DFT results

* MgLaCuP₂ in P3m1: PBEsol (remark: doubtful) mean high-frequency relative permittivity 14.43, mean long-wavelength refractive index 3.798
* InRhF₆ in C2/m, 2D sheet, 1L nanosheet: HSE06+D3 energy of cleavage 0.21 J m⁻²
* ScSb3Se6 in P1, neutral Se vacancy (site 2 of 6), 30-atom cell: CAM-B3LYP theoretical max. energy gap near EF 1.903 eV, theoretical energy separation between the highest filled and lowest empty states 1.903 eV
* TaV₂SnS₈ in P2/m: rev-vdW-DF2 volume 19.5 Å³ per atom
* Sc₅PSe₄ in I4/m, (100) surface plane, film thickness 8.5 Å: HSE06 theoretical band gap 0.00 eV
* Cs₂LiSb in Cmcm, (010) surface plane, film thickness 21.8 Å: HSE06 valence band maximum below the vacuum level 2.67 eV
* SiO₂ in P6₂22: LAK (remark: doubtful: it includes the strain energy of another functional's geometry) enthalpy of formation -3.06 eV per atom; vs measured: SiO2 (phase not stated): formation enthalpy = -910.7 kJ/mol (298 K)
* BaMg₂Au in R3m, (112̄0) surface plane, film thickness 4.8 Å: AM05 density of states within about 0.2 eV of the Fermi energy 0.580 states/eV per atom
* MgRu2Ge2 in P4/mbm, Fe substituting for Ru, 1 in 12: PBEsol density of states within about 0.4 eV of the Fermi energy 0.401 states/eV per atom
* Cs₂PoCl₂Br₄ in I4/mmm: r2SCAN conduction-band effective mass 0.53 mₑ
* ordered Hf₀.₅Zr₀.₅Pd₆In in I4/mmm: PBEsol vL (polycrystal) 4.889 km/s, S-wave velocity of the polycrystalline material 2.502 km/s, Debye temperature from elastic constants 333.9 K
* Sr2FePbO6 in P21/c, neutral Fe-on-Pb antisite, 40-atom cell: r2SCAN (remark: not the ground state; doubtful) degree of spin polarisation around EF 65.88 %
* ZrTeS₄ in Pmn2₁: HSE06+D3(BJ) theoretical max. energy gap near EF 1.701 eV, theoretical energy separation between the highest filled and lowest empty states 1.701 eV
* ordered Si₀.₅Ge₀.₅SSe in P2₁: N12 conduction-band effective mass 1.19 mₑ
* Ga4Al2PSb4As in P1: HSE06 enthalpy of formation -0.31 eV per atom
* RbCuF₃ in I4/mcm, (100) surface plane, film thickness 11.8 Å: PBEsol vacuum work function 6.04 eV